DFT results

At the HSE06 level, Zr$_3$Ti$_3$Ta$_2$N$_2$ (Fmmm, no. 69) (remark: doubtful: the cell and its end members may not have kept one structure) shows an enthalpy of mixing ΔH$_{mix}$ from the Pm-3m end members Ti$_3$TaN and Zr$_3$TaN of 27.86 meV/atom. According to vdW-DF3-opt2, V$_9$Mo$_2$ (C2/m, no. 12) has a V/N of 13.5 A^3/atom. According to PBEsol, MgY2Sc (P4/mmm) has a Debye temperature Θ$_D$ from the average sound velocity of 247.5 K. According to PBEsol, Pt$_2$Cu(0 0 1) (Pnma, no. 62) (slab thickness = 4.1 Å) has a surface energy γ of 2.05 J/m^2. At the PBEsol+DMFT level, LaNiN (P4$_2$/mmc, no. 131) shows a max. long-lived d moment (PM state) of 0.016 μB and a max. instantaneous d moment of 0.874 μB. According to HSE06, Bi$_4$Se$_3$O$_4$ (Amm2, no. 38) has a calculated largest gap near E$_F$ of 1.255 eV and a calculated gap between the highest occupied and lowest unoccupied levels of 1.255 eV. According to HSE06, a neutral Ta vacancy in TaNbIn (I4mm, no. 107) (relative to the pure elements, supercell of 27 atoms) (remark: doubtful: it includes the strain energy of another functional's geometry) has an energy of formation of 2.13 eV. At the HSE06 level, ordered Ba$_{0.5}$Sr$_{0.5}$(0 0 1) (I4$_1$/amd, no. 141) (slab thickness = 9.6 Å) shows a DOS near E$_F$ (about ±0.2 eV) of 1.087 states/eV per atom. At the LAK level, Al substituting for Sn in TiSnS4 (P2221) (1 in 4) shows a calculated largest gap near E$_F$ of 1.224 eV and a calculated gap between the highest occupied and lowest unoccupied levels of 0.679 eV. According to r2SCAN+rVV10, a neutral Ag vacancy in AgGeTaO$_5$ (C2/c, no. 15) (32-atom supercell) has a calculated largest gap near E$_F$ of 2.725 eV and a calculated gap between the highest occupied and lowest unoccupied levels of 0.000 eV. According to PBEsol, the (100) surface of IrO2 (P42/mnm) (4.5 Å film) has a workfunction of 6.00 eV. According to r2SCAN+D3(BJ), a 2D form of WMo$_3$Se$_4$Te$_4$ (Cm, no. 8) (3 layers thick) (remark: doubtful) has an ionization potential (IP) of 5.64 eV. Measurements on InAs (F-43m) find a surface energy of 0.43 J/m² (single crystal, (110) face, indentation). According to HSE06, the (001) surface of InAs (P42/mnm) (10.8 Å film) has a surface energy γ of 0.50 J/m^2. According to BEEF-vdW, N incorporated on the O sublattice (next to 1 Ti) in potassium dititanate (K$_2$Ti$_2$O$_5$) (C2/m, no. 12) (on 1 of 20 sublattice sites) has a calculated largest gap near E$_F$ of 1.770 eV and a calculated gap between the highest occupied and lowest unoccupied levels of 0.733 eV. At the r2SCAN level, Ta substituting for Sc (4-fold site) in Sc5Si2Sb (Fmmm) (1 in 20) shows a substitution energy of 0.58 eV. At the PBEsol level, ordered W$_{0.6}$Mo$_{0.4}$ (Fmmm, no. 69) shows a formation energy of 0.00 eV atom⁻¹. At the vdW-DF-cx level, a 2D form of VSe$_2$H shows an ionization potential (IP) of 5.96 eV. At the LDA level, Sn incorporated on the Bi sublattice (site 2 of 2) in Bi$_3$Se$_4$ (R-3m, no. 166) (on 1 of 12 sublattice sites) shows a DOS near E$_F$ (about ±0.4 eV) of 0.318 states/eV per atom. According to rVV10, a 2D form of Mg$_2$MnI$_6$ (P-31m, no. 162) (2 layers thick) has a cleavage energy of 0.28 J/m^2. At the r2SCAN level, Re incorporated on the Sn sublattice in strontium orthostannate (Sr$_2$SnO$_4$) (P4$_2$/ncm, no. 138) (on 1 of 4 sublattice sites) shows a cell length a of 5.738 angstrom, a c of 12.52 angstrom, an average bond length at the dopant site (6 nearest neighbors) of 2.027 angstrom and a change in cell volume per atom of -1.055 %. According to PBEsol, neutral interstitial Kr in Zr$_2$S (P6$_3$/mmc, no. 194) (24-atom cell, S-rich growth conditions) has an energy of formation of 6.82 eV. According to r2SCAN, SrY2Ag2Al7 (C2/m) has a cell length a of 9.727 angstrom, a cell parameter along the b axis of 5.616 angstrom and a c of 9.406 angstrom. At the r2SCAN+rVV10 level, Cu$_2$CrS$_4$ (P-42m, no. 111) shows a calculated electronic band gap of 0.38 eV. At the r2SCAN level, Au incorporated on the Cu sublattice in CoAg$_2$Cu (Cm, no. 8) (on 1 of 9 sublattice sites) shows a DOS near E$_F$ (about ±0.4 eV) of 0.436 states/eV per atom, a degree of spin polarisation around E$_F$ of -36.65 %, a net spin magnetization integrated over the cell of 17.05 μB and a highest spin magnetic moment among all atomic sites of 2.064 μB.